First-principles data

r²SCAN predicts that cleavage on the (10-14) plane of Al2O3 [R-3c] (corundum-type structure, a cut that shares one atomic plane's atoms between the two sides, with O outermost on both sides) (remark: not checked against measurements) has a relaxed work of separation W$_{sep}$ in the 1×1 surface cell (both surfaces combined) of 4.76 J/m².
HSE06 predicts that Ca incorporated on the Al sublattice neighboring Ti incorporated on the Al sublattice in aluminium nitride (charge +1, spin 1/2, about C1 symmetry, nucleus: N with 3 Al at 1.90 to 1.94 Å and 1 Ca at 2.21 Å, with the most spin) has a N$_{p}$↑ − N$_{p}$↓ in the atom's PAW sphere of 0.494 electrons.
r²SCAN predicts that the 11 O atoms (those within 4 Å of the defect) at an O vacancy (charge 0; the missing O was bonded to 1 Ga and 2 Zn; nearest metals Zn at 1.4 Å, Ga at 1.7 Å, Zn at 1.9 Å, Ga at 3.1 Å and Ga at 3.4 Å) in amorphous Ga-Zn-O with Ga:Zn = 1:1 (remark: not checked against measurements; a learned potential made the glass) has a mean O 1s binding energy shift in the initial-state approximation, relative to the same atoms without the defect of -0.09 eV.
binary-encounter-Bethe (BEB) theory on G0W0 levels//ωB97X-D3(BJ) gives gaseous Sn(NEtMe)4 (name: tetrakis(ethylmethylamido)tin) (remark: not checked against measurements) a peak position of the electron-impact ionization cross section of 72 eV.
PBEsol on r2SCAN+rVV10 geometries predicts that perovskite SrZrO$_{3}$:Ge (1 Ge_Zr per 8 f.u.) (equilibrium P$\bar{1}$ lattice, pseudocubic axes a, b, c from shortest to longest) (remark: this method missed its lab check) has an ion-clamped dielectric constant in the a direction of 4.64, an ε$_{∞}$ (E ∥ b) of 4.65 and a high-frequency dielectric constant along c of 4.66.
ωB97M-V//ωB97X-D3(BJ) predicts that the gas-phase formation of Y(SiCl$_{3}$)Cl$_{2}$ and SiCl$_{4}$ from YCl$_{3}$ and Si$_{2}$Cl$_{6}$ by silylation (remark: not checked against measurements; a species has a lower isomer; an atom bridges the metal and another atom in the product) has a ΔH of reaction at 298 K of 52.9 kJ mol⁻¹, a Gibbs free energy of reaction at 100 °C and 1 bar of 50.0 kJ mol⁻¹, a Gibbs free energy of reaction at 200 °C and 1 bar of 48.9 kJ mol⁻¹, a Gibbs free energy of reaction at 300 °C and 1 bar of 47.6 kJ mol⁻¹ and a Gibbs free energy of reaction at 400 °C and 1 bar of 46.3 kJ mol⁻¹.
r²SCAN predicts that a Ga atom (bonded to 5 O; 3.50 Å from the defect) at interstitial H (charge -1; as H on metal; nearest metals Ga at 1.5 Å, Ga at 3.0 Å, Ga at 3.0 Å, Ga at 3.2 Å and Ga at 3.3 Å) in amorphous In-Ga-O with In:Ga = 1:5 (remark: such values missed their lab check; a learned potential made the glass; usually not the lowest form at this charge) has a ⁷¹Ga quadrupolar coupling constant C_Q of -9.0 MHz and a quadrupolar asymmetry of 0.58.
rev-vdW-DF2 gives an ordered monolayer of the carboxylic acid C5H10O2 (R-COOH → RCOO* + H*, R = butyl, H* on a surface anion) on pristine (110) surface of rutile SnO$_{2}$ (4.66 molecules/nm², 2 per cell) (remark: this kind of calculation missed its lab check; sensitive to the slab's thickness; such changes were mostly too negative; not every molecule is bonded to the surface; protons moved, so the layer isn't quite the equation's product) a ΔΦ (vacuum level shift, no band bending) of -2.12 eV.
LAK on r2SCAN geometries gives an O atom (bonded to 1 In, 1 Ga and 1 Zn; 3.07 Å from the defect) at interstitial H (charge +1; as a hydroxyl; nearest metals Zn at 2.5 Å, Zn at 2.5 Å, In at 2.6 Å, In at 2.7 Å and In at 2.8 Å) in amorphous In-Ga-Zn-O (In:Ga:Zn = 1:3:2) (remark: such values missed their lab check; a learned potential made the glass) a ¹⁷O QCC (C_Q) of 3.74 MHz.
B3LYP-D4/C-PCM predicts that Zr–O bond scission in Zr(OH)$_{3}$-OZr(OH)$_{3}$, a molecular model of ZrO$_{2}$, via acidic hydrolysis with H$_{3}$O⁺ in water (explicit solvation by 2 extra waters, 1 molar etchant, hydrolytic mechanism) (remark: this method missed its lab check; the metal has fewer neighbors than in many solids, so may react far more easily than its film; the metal may hold too few waters; ωB97M-V's barriers on metals are below measured ones; forms with a further bridge, which can be much lower, were left out) has a rise in G at 25 °C evaluated between the same two points as the ωB97M-V barrier of 45.8 kJ mol⁻¹.
r2SCAN on HSE06 geometries predicts that a Be substitutional in cubic diamond (carbon) (charge +1, spin 3/2, about Td symmetry, nucleus: C with 4 C at 1.51 to 1.55 Å, 2.53 Å from the atom with the most spin, mean of 12 alike) has a spin density integrated over the atom's Voronoi cell of 0.024 electrons.
binary-encounter-Bethe (BEB) theory on G0W0 levels//ωB97X-D3(BJ) gives gaseous PH(NEtMe)2 (name: bis(ethylmethylamino)phosphine) (remark: not checked against measurements) a ⟨σ$_{ion}$ v⟩ for Maxwellian electrons at kT_e = 2 eV of 9.1e-16 m³/s, a ⟨σ$_{ion}$ v⟩ for Maxwellian electrons at kT_e = 3 eV of 6.3e-15 m³/s, a ⟨σ$_{ion}$ v⟩ for Maxwellian electrons at kT_e = 5 eV of 3.8e-14 m³/s and a ⟨σ$_{ion}$ v⟩ for Maxwellian electrons at kT_e = 10 eV of 1.9e-13 m³/s.
TASK on r2SCAN geometries gives MgZnO$_{2}$ (Pmc2₁) with 1.56% F on the O site, 6.6×10²⁰ F atoms/cm³ (ordered alloy, periodic array of neutral dopants, site beside 2 Mg and 2 Zn, at the undoped r2SCAN lattice, site symmetry m, no spin-orbit coupling) (remark: the same calculation in HSE06 missed its lab check; another form is close in energy, and other methods may prefer it) a calculated E$_{g}$(charged) − E$_{g}$(neutral) for the undoped host with as many extra electrons in jellium of -0.048 eV, an optical bandgap increase of the undoped host with as many excess electrons in a homogeneous neutralizing background of 0.652 eV, an electron optical effective mass (undoped host, same electron concentration, jellium background) of 0.456 m₀ and an unscreened ħω_p (undoped host, same electron count, jellium background) of 1.41 eV.
HSE06 on r2SCAN geometries predicts that a Zn atom (bonded to 4 O; 3.21 Å from the defect) at an O vacancy (charge 0; the missing O was bonded to 3 In and 1 Zn; nearest metals In at 2.2 Å, In at 2.3 Å, Zn at 2.4 Å, Zn at 3.2 Å and Zn at 3.2 Å) in amorphous In-Ga-Zn-O (In:Ga:Zn = 2:1:3) (remark: such values missed their lab check; a learned potential made the glass; it may ionize in a larger cell; includes a lasting rearrangement of the glass; the sign means little, as η is near 1) has a C_Q (e²qQ/h) of ⁶⁷Zn of -13.2 MHz.
r2SCAN+rVV10 predicts that the reaction Ga-O + H2O → Ga-OH + H-O of one molecule with one Ga-O bond in InGaZnO$_{4}$ in non-crystalline form (typical-bond average, N = 3) (remark: barely checked against measurements; a learned potential made the glass; probably about 0.2 eV too low, to judge by coupled cluster on molecules; the search is unsure in glasses with a metal; many such bonds gave no path; at some sites the attacked bond doesn't fully break; at some sites it includes a lasting rearrangement of the glass; at some sites a higher saddle may lie on the way) has an E$_{TS}$ (vs. free gas + empty glass) of 1.23 eV.
r²SCAN predicts that Zr diffusion along the (11$\bar{2}$2)[1$\bar{1}$00] symmetric tilt grain boundary in hcp Ru (remark: this method missed its lab check) has a relative stability of substitutional Zr (energy above the lowest-energy Zr state there) of 0.00 eV and an energy of substitutional Zr paired with an Ru-site vacancy, relative to the lowest-energy Zr state there of 1.41 eV.
G0W0@ωB97X-D3(BJ)//ωB97X-D3(BJ) gives gaseous Hf(MeCp)2Me (name: methylbis(methylcyclopentadienyl)hafnium) (remark: not checked against measurements) a BE of occupied level 1 (levels counted from the highest, degeneracies grouped) of 5.4 eV, a BE of occupied level 2 (levels counted from the highest, degeneracies grouped) of 8.4 eV, a BE of occupied level 3 (levels counted from the highest, degeneracies grouped) of 8.6 eV, a BE of occupied level 4 (levels counted from the highest, degeneracies grouped) of 8.9 eV, a BE of occupied level 5 (levels counted from the highest, degeneracies grouped) of 9.1 eV and a BE of occupied level 6 (levels counted from the highest, degeneracies grouped) of 12.5 eV.
r²SCAN gives an added In atom in a-Ta$_{3}$N$_{5}$ (charge q = +3, average of all cells) (remark: not checked against measurements; a learned potential made the glass; a lower path may be missing) a migration energy barrier to a distance of 10 Å, referenced to the lowest site of 4.00 eV.
r2SCAN+rVV10 gives monoclinic (P21/c) Hf0.5Zr0.5O2 with Ba on 3.12% of the cation sites and compensating vacancies on 1.56% of the O sites (clamped to the polar phase's (111) plane at -1% biaxial strain, in its own lowest orientation, one quasi-random Zr16Hf15BaO63 cell) (remark: not checked against measurements; the monoclinic phase is strongly distorted) a ΔE relative to the polar Pca2_1 film of 41.7 meV per formula unit.
ωB97X-D3(BJ) gives gaseous As(NHMe)3 (name: tris(methylamino)arsine) an As Hirshfeld charge of 0.31 e and a Hirshfeld charge on each methylamido ligand of -0.10 e.
PBEsol ΔSCF on r2SCAN geometries gives Al incorporated on the Y sublattice neighboring interstitial O in bixbyite yttrium sesquioxide (charge -2, on the Y site with 6 O at 2.25 to 2.33 Å, atom: O with 1 Al at 1.75 Å and 3 Y at 2.21 to 2.22 Å, part of the defect) (remark: such values missed their lab check) an O 1s binding energy shift with respect to the pristine bulk of -0.63 eV.
HSE06 gives a Si dangling bond (backed by three N) with Al in place of the Si near the interface of Si3N4 on the polar faces of GaN (1.0 Å into the amorphous Si3N4 from interface 2, the N face, (000-1), of GaN against Si3N4) (remark: one site in one model; a hybrid's energy for a metal is a doubtful reference; not checked against measurements) a passivation reaction energy (negative if exothermic) exchanging atoms with fcc Al and Si (Fermi level at mid-gap of GaN) of -0.48 eV.
ωB97M-V/SMD//B3LYP-D4 predicts that the first transition state in the aqueous cleavage of the Si-H bond of SiH(SiH3)F-H (a cluster model of silicon) by water (3 further explicit waters, in pure water, associative path; at this point: Si-O forms and 2 H transfers) has a Wiberg bond index of the Si–H bond to the leaving group of 0.90, a q$_{IAO}$(central Si) of 0.93 e, an IAO charge on the leaving H of -0.20 e and a WBI(Si–O, forming) of 0.43.
optB88-vdW//rev-vdW-DF2 gives the reaction RhCp(CO)2(g) + 25/4 O2(g) → Rh(s) + 5 CO2(g) + 2 CO(g) + 5/2 H2O(g) (remark: this method missed its lab check, putting depositions too far uphill) a ZPE-uncorrected reaction energy (electronic energies only) of -25.16 eV, a thermodynamic driving force as ΔG of reaction at 200 °C, each gas at 1 bar of -26.39 eV, a thermodynamic driving force as ΔG of reaction at 300 °C, each gas at 1 bar of -26.67 eV and a thermodynamic driving force as ΔG of reaction at 400 °C, each gas at 1 bar of -26.94 eV.
harmonic transition-state theory on rev-vdW-DF2 predicts that the reaction Si3H8* → SiH3SiHSiH3* + H* on Si-terminated NiSi2(111) precovered with 1.7 PF3 per nm² (1.15 nm² cell) (remark: this method missed its lab check on clean surfaces' barriers) has a 200 °C forward rate constant, log10(k/s⁻¹) of 6.5, a 300 °C forward rate constant, log10(k/s⁻¹) of 7.5, a 400 °C forward rate constant, log10(k/s⁻¹) of 8.2 and a log10 γ (reaction probability per gas-phase collision with the surface, no blocking by the layer, 300 °C) of -3.9.
r²SCAN gives an ordered alloy with Mo substituting for 1 of 8 Ti atoms in titanium(III) nitride [Fm$\bar{3}$m] (neutral Ti7MoN8 cell of symmetry Fm-3m, in tension along [100], other stresses relaxed) a lateral strain in the [010] direction at 15% elongation of -2.2 % and a lateral strain in the [010] direction at 17.5% elongation of -2.5 %.
B3LYP-D4/C-PCM predicts that the first intermediate in the aqueous cleavage of the Ti-O bond of Ti(OSiH3)2(OH)-OSiH3 (a cluster model of a silicate of Ti) by H2O2 (keeping its O-O bond) (3 further explicit waters, etchant at 1 mol/L, a path on which the metal first binds the new group; at this point: with the bond whole and a new group other than water on the metal) has a r(Ti–O_leaving) of 1.824 angstrom.
rev-vdW-DF2//r2SCAN+rVV10 gives the etch step (*CH2)(*O)2SiF + H(g) → (*CH2)(*O)SiHF + *O• (H• breaking the Si-O back bond, from the Si side; CH2 in place of one of the site's O neighbours) on α-cristobalite SiO2(101) with 4.9 single silanols per nm² (1.63 nm² cell) (remark: r2SCAN+rVV10 missed its lab check on barriers; a lower path may exist; semilocal DFT tends to lower or remove radicals' barriers; the saddle may be that of another motion) an intrinsic activation barrier (referenced to the adsorbed reactants) of 1.97 eV, a relative TS energy (separated reactants = 0) of 1.89 eV, a reverse activation energy of 0.06 eV and an overall barrier height (largest energy of any state relative to any preceding state) of 1.97 eV.
LAK on r2SCAN geometries predicts that an O atom (bonded to 1 In and 2 Zn; 3.52 Å from the defect) at an O vacancy (charge 0; the missing O was bonded to 1 In and 2 Zn; nearest metals In at 1.2 Å, Zn at 1.8 Å, Zn at 1.8 Å, In at 3.4 Å and Zn at 3.5 Å) in amorphous In-Zn-O with In:Zn = 1:1 (remark: such values missed their lab check; a learned potential made the glass) has a ¹⁷O QCC (C_Q) of 3.57 MHz.
LDA predicts that a perovskite cell of 8 BaTiO$_{3}$ units with co-substitution of 2 Ba by Ca and 2 Ti by Hf (one SQS configuration, stress-free cell, SG Cm, axes ordered a ≤ b ≤ c (pseudocubic), single domain, 0 K, fixed strain) (remark: the same calculation in r2SCAN+rVV10 missed its lab check; seems to include a switch that may be irreversible; the cell is polar, so this may be a frozen ferroelectric's response) has a dielectric constant along b between fields of ±1 MV/cm of 134, a field-induced polarization at 1 MV/cm along the b axis, for the stiffer field polarity of 7.10 μC cm⁻², a stored energy density ∫E dP from 0 to 1 MV/cm along b, on the stiffer side of the P–E curve of 3.13 J/cm³, an induced dipole moment per unit volume at 1 MV/cm along the dielectrically softer sense of b of 16.41 μC cm⁻² and an energy storage density at 1 MV/cm along b, in the softer direction of 5.21 J/cm³.
PBEsol on HSE06 geometries predicts that Mo in an interstitial position in 4H-carborundum (4H polytype, charge state +1, S = 1/2, approximately C_3v symmetry) has a total spin-up minus spin-down population of the C atoms of 0.32 electrons, a total spin-up minus spin-down population of the Mo atoms of 0.51 electrons and a total spin-up minus spin-down population of the Si atoms of 0.17 electrons.
PBEsol on r2SCAN geometries predicts that an added Ni atom in a-La$_{2}$Si$_{2}$O$_{7}$ (defect charge +3, E$_{F}$ at mid-gap, mean over cells (lowest-energy site in each)) (remark: not checked against measurements; a learned potential made the glass; the glass settled further in some cells) has an incorporation energy with respect to bulk Ni of 3.33 eV and a solution energy relative to an isolated Ni atom of -2.13 eV.